NiHg2CuF8 [P-1] / r²SCAN+U shifted to the HSE06 gap / E_onset (direct absorption, α = 1/μm): 3.51 eV / calculated absorption onset energy minus bandgap: 0.33 eV / E_onset (direct absorption, α = 10/μm): 4.68 eV / linear absorption coefficient (direct transitions, 589 nm): 0.00 per μm / maximum theoretical PV efficiency for a 0.5-micrometer-thick absorber (direct absorption only): 1.2 %
Zn2AuPd [Fm-3m] / r2SCAN / ΔE_f: -0.41 eV atom⁻¹
LaRh2Zn2 [I4/mmm] / r2SCAN / R(450 nm): 50 % / R(550 nm): 57 % / R(633 nm): 56 % / R(650 nm): 57 %
Ag2Sn [C2/m] / r2SCAN / plasma energy: 6.88 eV / RMS Fermi velocity: 11.1 ×10⁵ m/s / product of resistivity and mean free path: 12.0 ×10⁻¹⁶ Ω m² / minimum plasma frequency: 6.17 eV / highest plasma frequency ω_p in any direction: 7.45 eV / resistivity–mean free path product along the best axis: 10.4 ×10⁻¹⁶ Ω m²